Compound	Symmetry	Theory	Result
orthorhombic Al1 Mn1 Y1	Imma	r2SCAN meta-GGA	(ρλ)_max (worst transport axis) 16.2 ×10⁻¹⁶ Ω m²
orthorhombic B4 Nb1 Zr1	Immm	r2SCAN meta-GGA	(ρλ)_max (worst transport axis) 10.5 ×10⁻¹⁶ Ω m²
orthorhombic Ag2 Au3 Ba1	Cmcm	r2SCAN meta-GGA	(ρλ)_max (worst transport axis) 27.2 ×10⁻¹⁶ Ω m²
monoclinic C3 Fe3 Mn4 Sc2	C2/c	r2SCAN meta-GGA	(ρλ)_max (worst transport axis) 54.2 ×10⁻¹⁶ Ω m²
orthorhombic Ge4 La1 Ni2 Sr1	Amm2	r2SCAN meta-GGA	(ρλ)_max (worst transport axis) 31.0 ×10⁻¹⁶ Ω m²
tetragonal Ir4 Sn6 Zr1	I-42m	r2SCAN meta-GGA	(ρλ)_max (worst transport axis) 37.2 ×10⁻¹⁶ Ω m²
monoclinic B2 Ta2 V3	C2/m	r2SCAN meta-GGA	(ρλ)_max (worst transport axis) 18.3 ×10⁻¹⁶ Ω m²
hexagonal Cu2 Ga1	P-62m	r2SCAN meta-GGA	(ρλ)_max (worst transport axis) 14.7 ×10⁻¹⁶ Ω m²
triclinic Ag1 Ir1 O4	P-1	r2SCAN meta-GGA	(ρλ)_max (worst transport axis) 153 ×10⁻¹⁶ Ω m²
Cu3Cr8SnS16	R3m	r2SCAN meta-GGA	(ρλ)_max (worst transport axis) 376 ×10⁻¹⁶ Ω m²; spin polarization P of the electric current 72 %
YbNiB4	Pbam	r2SCAN meta-GGA	(ρλ)_max (worst transport axis) 44.5 ×10⁻¹⁶ Ω m²
La2Cu4Ga3Al	P-4m2	r2SCAN meta-GGA	(ρλ)_max (worst transport axis) 18.0 ×10⁻¹⁶ Ω m²